Calculated properties

CH<sub>2</sub>C(O)O on Mo(321) by rev-vdW-DF2 -> minimum bond length from adsorbed-species carbon to surface molybdenum 2.38 Å, minimum bond length from adsorbed-species hydrogen to surface molybdenum 2.10 Å, minimum bond length from adsorbed-species oxygen to surface molybdenum 2.00 Å, d<sub>max</sub>(C-H) within the adsorbate 1.14 Å, length of the C–C bond in the adsorbed state 1.49 Å, d<sub>max</sub>(C-O) within the adsorbate 1.33 Å
CH<sub>2</sub>* on the Mo/N-terminated β-Mo<sub>2</sub>N(001) surface by rev-vdW-DF2 -> minimum bond length from adsorbed-species carbon to surface molybdenum 2.27 Å, minimum bond length from adsorbed-species hydrogen to surface molybdenum 1.98 Å, d<sub>max</sub>(C-H) within the adsorbate 1.20 Å